Computed values

formula, space group, theory, remark, formation energy referenced to the P6̄2m phases of Nb₆CuP₂ and Nb₆CuAs₂ [meV per atom]
Nb₆CuAsP, P6̄, AM05, doubtful: the cell and its end members may not have kept one structure, -24.37